Zr2Ta2Mn3 (P6/mmm) was studied in r2SCAN meta-GGA, where its net magnetic moment μ equals 0.34 μ_B/atom. KCN (C2) was studied in r2SCAN meta-GGA, where its computed band gap equals 3.30 eV. Al2IrO5 (P-1) was studied in r2SCAN meta-GGA, where its maximum magnetic moment on an individual atom equals 0.40 μ_B, its magnetization equals 0.00 T and its FM stabilisation energy against the most favourable competing order equals -21 meV per magnetic atom. Within r2SCAN+DMFT at 600 K with a fixed double counting, paramagnetic, VNiGe (Pnma) (double counting: fixed, bands: r2scan, kelvin: 600) is found to have an energy gap from paramagnetic DMFT of 0.0 eV, a mass renormalisation factor within DMFT of 1.41, a Sommerfeld constant per formula unit calculated within DMFT of 8.2 mJ/(mol K²), a maximum persistent local magnetic moment along one axis in the paramagnetic state (DMFT) of 0.38 μ_B and a largest instantaneous local magnetic moment along one axis from DMFT of 1.93 μ_B.